crystal & symmetry & method & remark & ΔE$_{f}$ [eV/atom] & observed \\
\hline
monoclinic Cs2 O4 Pb1 Zn2 & C2/m & DFT (PBEsol) & - & -1.25 & - \\
cubic Al1 Li1 Sc1 Zn1 & F-43m & rSCAN & - & -0.33 & - \\
tetragonal Ge5 S4 Se1 & I4/mmm & DFT (LDA) & doubtful: it includes the strain energy of another functional's geometry & -0.32 & - \\
monoclinic Co10 Nb1 Ti1 & C2/m & DFT (PBEsol) & - & -0.12 & - \\
monoclinic Al5 Ni2 Ru3 & P2/m & MACE-MPA-0 (machine-learned potential) & - & -0.70 & - \\
TiNbWRu & Pmmm & AM05 & - & -0.25 & - \\
VFe4AlSi2 & R-3m & hybrid DFT (HSE06) & - & -0.12 & - \\
Ba4SeS2Te & Pmmm & hybrid DFT (HSE06) & - & -2.19 & - \\
cubic Al1 F6 Sc1 & Fm-3m & PET-MAD-S 1.6 (machine-learned potential) & - & -4.08 & - \\
YRh2Sn & I4/mmm & DFT (PBEsol) & - & -0.80 & - \\
CdSn4Te5 & I4 & DFT (PBEsol) & - & -0.28 & - \\
monoclinic magnesium metavanadate (MgV$_{2}$O$_{6}$) & C2/m & hybrid DFT (HSE06) & - & -2.54 & formation enthalpy -2200.5 kJ/mol, or -2.5341 eV/atom (298 K) \\